Calculated properties

HSE06 ΔSCF on r²SCAN+rVV10 geometries predicts that an O atom (in Cl3H2HfO3Zr; bonded to H and Zr; accepting an H bond from O) of the adsorbed product of the step Zr-O-H* + HfCl4 → Zr-O-HfCl3* + HCl (earlier: ZrCl4 binds at O-H and loses Cl as HCl, then H2O replaces the grafted group's Cl with OH, releasing HCl (three times)) on α-cristobalite SiO₂(101) surface with 4.9 single silanol groups per nm² (surface coverage 0.61 nm⁻²) (remark: its lab check passed, but had no case like this; the product may have lower forms) has a core-level O 1s binding energy (from the vacuum level of the adsorbate-free surface, calibrated to one measured line) of 538.09 eV and a core-level O 1s binding-energy shift (relative to the substrate's own line) of 0.14 eV.
PBEsol ΔSCF on r²SCAN+rVV10 geometries gives a surface O atom (bonded to 3 Hf, and to Hf of the adsorbate; 0.4 Å below the adsorbate-free surface's top heavy atom) beside intact adsorbed Hf(NEtMe)4 on bare monoclinic HfO2(-111) (coverage 0.76 per nm²) (remark: its lab check passed, but had no case like this) a core-level O 1s binding energy (from the vacuum level of the adsorbate-free surface, calibrated to one measured line) of 535.40 eV and a core-level O 1s binding-energy shift (relative to the substrate's own line) of -0.25 eV.
HSE06 ΔSCF on r²SCAN+rVV10 geometries predicts that an O atom (bonded to C and Ti; accepting an H bond from O; one of 3 alike) of intact adsorbed Ti(OMe)4 on a-Al₂O₃ functionalized with OH at 7.2 groups/nm² (surface coverage 0.90 nm⁻²) (remark: its lab check passed, but had no case like this; one small patch, and a learned potential made the glass; the surface is metastable, as it has a lower form) has a core-level O 1s binding energy (from the vacuum level of the adsorbate-free surface, calibrated to one measured line) of 537.11 eV and a core-level O 1s binding-energy shift (relative to the substrate's own line) of 1.12 eV.